Calculated properties

Compound; Symmetry; System; Method; Remark; Result
intermetallic Ru2NiAgAl6; No. 38; neutral ruthenium vacancy (V_Ru) (next to 9 Al, 1 Ni and 4 Ru), 30-atom supercell; OFR2; -; density of states within about 0.4 eV of the Fermi level 0.274 states/eV per atom
In2Al2N3P; No. 6; neutral aluminum vacancy (V_Al) (next to 3 N and 1 P), 32-atom supercell; DFT-HSE06; -; density of states within about 0.4 eV of the Fermi level 0.193 states/eV per atom
MgY2ScC (magnesium yttrium scandium carbide); No. 123; cadmium incorporated on the scandium sublattice (Cd_Sc), 1 in every 6 substituted; HISS; -; density of states within about 0.4 eV of the Fermi level 0.540 states/eV per atom
copper(I) hexafluoroantimonate; No. 225; neutral fluorine vacancy (V_F), 32-atom supercell; DFT-HSE06; -; "density of states within about 0.4 eV of the Fermi level 0.071 states/eV per atom; spin polarisation near the Fermi level -87.53 %; net spin moment of the cell 1 μB; largest spin moment on one atom 0.590 μB"
HfZr15S8; P3m1; -; GFN1-xTB (tight binding); doubtful: the cell isn't fully relaxed; density of states within about 0.4 eV of the Fermi level 4.129 states/eV per atom
intermetallic Fe2CoPtNi8; No. 10; molybdenum incorporated on the iron sublattice (Mo_Fe), 1 in every 4 substituted; DFT-HSE06; -; "density of states within about 0.4 eV of the Fermi level 0.392 states/eV per atom; spin polarisation near the Fermi level -14.06 %; net spin moment of the cell 28.2 μB; largest spin moment on one atom 3.441 μB"
intermetallic Zr5Ru; No. 123; neutral ruthenium vacancy (V_Ru), 24-atom supercell; r²SCAN+SOC; doubtful: the average over energy may be far from the value at the Fermi level itself, and can even change the other way; density of states within about 0.4 eV of the Fermi level 1.113 states/eV per atom
intermetallic FeCo3PtNi3; No. 166; aluminum incorporated on the iron sublattice (Al_Fe), 1 in every 4 substituted; DFT-PBEsol; -; "density of states within about 0.4 eV of the Fermi level 1.129 states/eV per atom; spin polarisation near the Fermi level -52.37 %; net spin moment of the cell 34.51 μB; largest spin moment on one atom 2.815 μB"
Ta2Ge; Pnma; -; HISS; -; density of states within about 0.4 eV of the Fermi level 0.261 states/eV per atom
indium monotelluride-II; -; scandium incorporated on the indium sublattice (Sc_In), 1 in every 16 substituted; DFT-PBEsol; -; density of states within about 0.4 eV of the Fermi level 0.432 states/eV per atom
intermetallic ScAgGa; No. 187; -; DFT-PBEsol; -; "density of states within about 0.4 eV of the Fermi level 0.648 states/eV per atom; shear modulus (Hill average) 51.11 GPa; Young's modulus (Hill average) 130.2 GPa; elastic constant C11 198.1 GPa; elastic constant C12 76.60 GPa; elastic constant C13 56.91 GPa"
Sn2Si5C6Ge; Cm; -; mBEEF; -; density of states within about 0.4 eV of the Fermi level 0.091 states/eV per atom
Fe3PtPd2; Cmmm; neutral Pt vacancy, 36-atom cell; DFT-PBEsol; -; "density of states within about 0.4 eV of the Fermi level 0.792 states/eV per atom; spin polarisation near the Fermi level -52.06 %; net spin moment of the cell 58.71 μB; largest spin moment on one atom 3.003 μB"
intermetallic Y2Pd4CuGa3; No. 115; neutral copper-on-gallium antisite (Cu_Ga) (5-fold site), 40-atom supercell; DFT-PBEsol; -; density of states within about 0.4 eV of the Fermi level 0.504 states/eV per atom
intermetallic CaY3; No. 194; -; DFT-PBEsol; -; density of states within about 0.4 eV of the Fermi level 1.777 states/eV per atom
intermetallic NbPtNi4; No. 216; -; DFT (LDA); -; density of states within about 0.4 eV of the Fermi level 0.904 states/eV per atom
Ba3ScHf2O9; P-3m1; neutral Ba vacancy (site 1 of 2), 30-atom cell; DFT-HSE06; -; density of states within about 0.4 eV of the Fermi level 0.570 states/eV per atom
Zr8N7 (zirconium nitride); No. 12; oxygen incorporated on the nitrogen sublattice (O_N) (site 4 of 4), 1 in every 14 substituted; BEEF-vdW; -; density of states within about 0.4 eV of the Fermi level 0.384 states/eV per atom
CaCu2O3 (calcium copper oxide); No. 59; nickel incorporated on the calcium sublattice (Ni_Ca), 1 in every 8 substituted; DFT-r2SCAN; doubtful: the cells may be in different spin or electronic states, so their differences needn't come from the stated change; density of states within about 0.4 eV of the Fermi level 0.187 states/eV per atom
intermetallic MnRuFeAl; No. 160; neutral iron vacancy (V_Fe), 32-atom supercell; DFT-HSE06; -; "density of states within about 0.4 eV of the Fermi level 0.388 states/eV per atom; spin polarisation near the Fermi level -18.53 %; net spin moment of the cell 14.92 μB; largest spin moment on one atom 3.907 μB"
intermetallic RuCo2; No. 71; -; DFT-r2SCAN; -; density of states within about 0.4 eV of the Fermi level 1.302 states/eV per atom
TaNb6MoC4 (tantalum niobium molybdenum carbide); No. 156; -; r²SCAN+SOC; -; density of states within about 0.4 eV of the Fermi level 0.390 states/eV per atom
intermetallic ScFe2Al4; No. 139; neutral scandium vacancy (V_Sc), 28-atom supercell; DFT-HSE06; -; "density of states within about 0.4 eV of the Fermi level 0.328 states/eV per atom; spin polarisation near the Fermi level -23.49 %; net spin moment of the cell 18.38 μB; largest spin moment on one atom 2.776 μB"
YAlSi (yttrium aluminum silicide); No. 157; -; DFT-HSE06; -; density of states within about 0.4 eV of the Fermi level 0.324 states/eV per atom